First-principles data

We ran DD-r2SCAN on the point defect C_{La} in hexagonal lanthanum(III) oxide (μ_tot(q = +1) = 0 μB, μ_tot(q = 0) = 1 μB) (remark: one charge is never the lowest (negative U); from an extrapolated curve; such barriers missed their lab check, and real ones can be far lower) and found that its classical capture barrier from the configuration-coordinate curves (electron capture at charge +1) is 0.02 eV and its Marcus capture barrier (electron capture at charge +1) is 0.02 eV.

We ran HSE on the point defect Al_{Y} in bixbyite yttrium(III) oxide (6-fold O-coordinated Y site, mean distance 2.28 Å, total magnetic moment 1 μB for q = +1 and 0 μB for q = 0) (remark: the carrier changes its orbital on the way; the host also self-traps holes; from an extrapolated curve; such barriers missed their lab check, and real ones can be far lower) and found that its classical capture barrier from the configuration-coordinate curves (hole capture at charge 0) is 0.01 eV.

We ran r²SCAN on S on O's site next to interstitial H in beta-Ga2O3 (C2/m) (on the O site with 3 Ga neighbours at a mean 1.91 Å, net spin 0 μB at charge +3 and 1 μB at charge +2) (remark: one charge is never the lowest (negative U); the pair isn't bound at some charges; one vibration describes it poorly; the host also self-traps holes; such barriers missed their lab check, and real ones can be far lower) and found that its classical capture barrier from the configuration-coordinate curves (hole capture at charge +2) is 0.54 eV.

When Ge on Al's site in alpha-Al2O3 (R-3c) (net spin 0 μB at charge +1 and 1 μB at charge 0) is calculated with r²SCAN (remark: one charge is never the lowest (negative U); from an extrapolated curve; such barriers missed their lab check, and real ones can be far lower), the classical capture barrier from the configuration-coordinate curves (electron capture at charge +1) is 0.00 eV, the Marcus capture barrier (electron capture at charge +1) is 0.00 eV and the Marcus capture barrier (hole capture at charge 0) is 1.22 eV.